Simulation summary

According to PBE, Co8LaPr3P8 [P4/mmm, no. 123] has a cell volume per atom of 16 Å3/atom. According to SCAN, Nb2S5 [Pmmn, no. 59] (at 4 GPa) has a N(E) within ~0.4 eV of EF of 0.264 states/eV per atom.